Calculated properties

Task: estimate the harmonic transition-state theory on r2SCAN+rVV10//rev-vdW-DF2 result for decomposition of adsorbed MoO(C6H6) to adsorbed MoO and adsorbed C6H6 on the Mo(321) surface (remark: the same calculation in rev-vdW-DF2 missed its lab check on barriers; no saddle was found on the path).
Answer: log10 of the forward rate constant in s⁻¹ at 200 °C 8.7, log10 of the forward rate constant in s⁻¹ at 300 °C 9.7, log10 of the forward rate constant in s⁻¹ at 400 °C 10.3 and log10 of the reverse rate constant in s⁻¹ at 300 °C, per site at unit coverages 11.4

Task: estimate the harmonic transition-state theory on r2SCAN+rVV10//rev-vdW-DF2 result for COH(a) → OH(a) + C(a) on Rh(111) precovered with 6.0 × 10¹⁴ O atoms/cm² (1.01 nm² cell) (remark: the same calculation in rev-vdW-DF2 missed its lab check on clean surfaces' barriers; the slab's lower magnetic state isn't used).
Answer: log10 of the forward rate constant in s⁻¹ at 200 °C -7.5, log10 of the forward rate constant in s⁻¹ at 300 °C -4.0, log10 of the forward rate constant in s⁻¹ at 400 °C -1.5 and log10 of the reverse rate constant in s⁻¹ at 300 °C, per site at unit coverages 5.1